DFT results

Task: estimate the TPSS result for hcp Rh (P63/mmc).
Answer: electronic density of states near the Fermi level (within about 0.2 eV) 1.671 states/eV per atom and average vF 4.034 10⁵ m/s

Task: estimate the PBE result for Si2P2O (I4/mmm).
Answer: electronic density of states near the Fermi level (within about 0.2 eV) 0.217 states/eV per atom

Q: What does vdW-DF-C09 give for TaMoS3Se (P3m1)?
A: The electronic density of states near the Fermi level (within about 0.2 eV) is 0.413 states/eV per atom.

Task: estimate the PBE result for Cr₂HF (P4̄m2) (P = 3 GPa) (remark: not the ground state).
Answer: electronic density of states near the Fermi level (within about 0.2 eV) 1.095 states/eV per atom, average vF 1.692 10⁵ m/s, spin polarization around the Fermi energy 65.43 % and largest atomic spin magnetic moment 1.841 μ_B